Simulation summary

compound; space group; case; method; remark; formation energy [eV]
yttrium boride (Y₂B₅); P2₁/c; neutral missing boron atom (VB), 4e site (0.31, 0.5, 0.96), under B-rich conditions; r²SCAN; -; 2.76
LaNiIn intermetallic; P6̄2m; neutral missing indium atom (VIn), In-rich conditions; r²SCAN; -; 1.90
α-BaSn(PO₄)₂; -; neutral missing oxygen atom (VO), O-rich chemical potentials, position 4i, (x, y, z) = (0.24, 0, 0.56); r²SCAN; -; 4.20
L10 NiCu; P4/mmm; neutral Ni vacancy, Ni-rich; r²SCAN; -; 1.06
tetragonal PbO; -; neutral missing lead atom (VPb), Pb-rich conditions; r²SCAN+rVV10; -; 4.40
YFe2Si2; I4/mmm; neutral Y vacancy, Y-rich; r²SCAN; -; 4.65
α-Ca₂P₂O₇; -; neutral missing oxygen atom (VO), 4e site (0.33, 0.59, 0.57), under O-rich conditions; r²SCAN; -; 4.06
strontium tantalum oxide (SrTa₄O₁₁); P6₃22; neutral missing strontium atom (VSr), Sr-rich conditions; r²SCAN; -; 11.41
niobium ruthenium silicide (Nb₅Ru₄Si₄); I4/m; neutral missing silicon atom (VSi), Si-rich conditions; r²SCAN; -; 3.82
CaB₂C₂; I4/mcm; neutral missing boron atom (VB), B-rich conditions; r²SCAN; -; 4.80
BaCO3; Pmmn; neutral C vacancy, C-rich; r²SCAN; -; 6.48
barium silver zirconium fluoride (BaAgZr₂F₁₁); I4₁/a; neutral missing silver atom (VAg), Ag-rich conditions; r²SCAN; -; 1.01
Bi₃SbSe₆; P2₁/m; neutral missing selenium atom (VSe), 2e site (0.23, 0.25, 0.26), under Se-rich conditions; r²SCAN+rVV10; -; 1.61
Co₂GaAl intermetallic; P4/mmm; neutral missing aluminum atom (VAl), Al-rich conditions; r²SCAN; ends as Co on Al's site beside a vacancy of Co; 2.36
Ba₂CaC₆O₆N₆; R3̄; neutral missing nitrogen atom (VN), N-rich conditions; r²SCAN; -; 2.21
alpha-ZnP₂O₆; C2/c; neutral missing zinc atom (VZn), Zn-rich conditions; r²SCAN; -; 8.32
zinc tungsten oxide (ZnWO₄); C2/c; neutral missing oxygen atom (VO), 8f site at (0.23, 0.46, 0.26), O-rich conditions; r²SCAN+rVV10; -; 5.12
ZnAl₂GeN₄; I4̄2m; neutral missing nitrogen atom (VN), N-rich conditions; r²SCAN; -; 4.74
actinium aluminum rhodium oxide (Ac₃Al₂RhO₉); P3̄m1; neutral missing oxygen atom (VO), O-rich chemical potentials, position 6i, (x, y, z) = (0.17, 0.83, 0.18); r²SCAN; -; 4.17
rhombohedral BiFeO3; R3c; neutral Bi vacancy, Bi-rich; r²SCAN+U; -; 6.17
delafossite AgScO₂; R3̄m; neutral missing oxygen atom (VO), O-rich conditions; r²SCAN; -; 4.76
calcium hafnium oxide (Ca₂HfO₄); Pbam; neutral missing calcium atom (VCa), Ca-rich conditions; r²SCAN; -; 9.44
gadolinium lutetium oxide (Gd₅Lu₃O₁₂); I2₁2₁2₁; neutral missing oxygen atom (VO), lattice site 8d, (x, y, z) = (0.11, 0.16, 0.38), μ_O at the O-rich limit; r²SCAN; -; 6.83
Heusler MgNi₂In; -; neutral missing magnesium atom (VMg), Mg-rich conditions; r²SCAN; ends as Ni on Mg's site beside a vacancy of Ni; 1.00